Computed values

| Formula | System | Functional | Remark | Result |
|---|---|---|---|---|
| sigma-9 (114)[1-10] symmetric tilt grain boundary in bcc Mo containing Zr | substituting for Mo 2.9 Å from the boundary plane, one solute atom per 0.84 nm² | DFT-r2SCAN | this method missed its lab check | E_seg relative to a substitutional site in bulk Mo (negative if bound) -0.05 eV |
| F at the Mo(110)/TiN(111) coincidence interface with N-terminated TiN | one solute atom per 0.98 nm², matched at 14:13 surface cells, rotated by 0.8°, TiN strained by 0.2% and -2.7% | DFT-r2SCAN | not checked against measurements; an idealized interface, with no sites tried inside the TiN | E_seg at the most favorable segregation site, relative to a substitutional site in bulk Mo (negative if bound) -2.43 eV |